[r2SCAN+SOC] monoclinic C4H6Te4 [No. 14]: electronic density of states near the Fermi level (within about 0.4 eV) = 0.117 states/eV per atom
[r2SCAN] Ta10Nb3 [P-1], at 12 GPa: lattice parameter a = 5.380 Å, b-axis lattice constant = 5.387 Å, unit-cell parameter c = 7.941 Å, ρ = 15.60 g/cc, average nearest-neighbor distance ⟨dNN⟩ = 2.789 Å, shortest Nb nearest-neighbour distance = 2.769 Å
[HSE06] tetragonal TiCo2P2 [No. 139]: net magnetization = 0.33 μB/atom
[r2SCAN+SOC] tetragonal Ti2Ir2Co2ZnGa [No. 115]: net magnetization = 0.15 μB/atom
[PET-OMat-S (machine-learned potential)] tetragonal ScCu4As2 [No. 136]: bulk modulus B0 = 110 GPa
[r2SCAN] orthorhombic Cu12Ga3Ge [No. 42], (100) in-plane biaxial strain of +0.5%: lattice parameter a = 8.340 Å, b-axis lattice constant = 10.41 Å, unit-cell parameter c = 9.058 Å, ρ = 8.818 g/cc, average nearest-neighbor distance ⟨dNN⟩ = 2.562 Å, shortest Ga nearest-neighbour distance = 2.560 Å
[PBEsol+DMFT] cubic Ta3NbFe4Co4Ga4 [No. 215], P = 4 GPa: long-time d-shell moment in the paramagnet (maximum over sites) = 0.531 Bohr magnetons, instantaneous d-shell moment (maximum over sites) = 1.733 Bohr magnetons, ratio of the quasiparticle effective mass to the band mass = 1.792
[CHGNet 0.3.0 (machine-learned potential)] wurtzite AlP [P63mc], -0.75% biaxial strain in the (0001) plane: volume per atom = 20.8 Å^3/atom
[r2SCAN] NaLa2TlTe4 [P2/m] (remark: doubtful): me* = 0.63 mₑ
[PET-MAD-S 1.6 (machine-learned potential)] Ga5N4As [R3m]: volume per atom = 13.2 Å^3/atom
[PBEsol] monoclinic Pd2Pt2Ni7 [No. 12]: net magnetization = 0.55 μB/atom
[r2SCAN] tetragonal MnFe2Ni [No. 123], under biaxial strain of +1.6% in the (001) plane, other dimensions fixed: net magnetization = 2.52 μB/atom
[SevenNet-0 (machine-learned potential)] rhombohedral Ti3WCu3 [No. 160] (remark: doubtful: it relaxed to a cell whose proportions differ from the given one's by over 8%): lowest zone-center optical phonon frequency (negative if imaginary) = 31.75 cm⁻¹
[PBEsol] rhombohedral Zr3Se5Te [No. 146], (0001) in-plane biaxial strain of -4.5%: electronic density of states near the Fermi level (within about 0.2 eV) = 0.220 states/eV per atom
[EAM (force field)] orthorhombic Co2Pd3Pt3 [No. 69] (remark: not the ground state): Debye temperature (elastic) = 307.4 K
[M06] orthorhombic NaAs3O4I2 [No. 38]: calculated bandgap energy = 1.74 eV